{"compound": "RbTl2MnCl5", "space_group": "I4/mcm", "method": "r²SCAN+U+rVV10", "electron mass (in the ab plane) [m_e]": 0.62, "electron mass (along c) [m_e]": 3.4}
{"compound": "CoPaO4", "space_group": "P4/nbm", "method": "r²SCAN+U", "electron mass (in the ab plane) [m_e]": 28, "electron mass (along c) [m_e]": 3.2}
{"compound": "Li5OsO6", "space_group": "C2/m", "method": "r2SCAN meta-GGA", "electron mass (at 3° from [10−1]) [m_e]": 1.9, "electron mass (at 3° from [101]) [m_e]": 5.1, "electron mass (along b) [m_e]": 7.7}
{"compound": "C12H6N4O2S", "space_group": "P-1", "method": "r²SCAN+rVV10", "electron mass (at 20° from [111]) [m_e]": 2.3, "electron mass (at 23° from [01−1]) [m_e]": 2.8, "electron mass (at 36° from the normal to the bc plane) [m_e]": 4.0}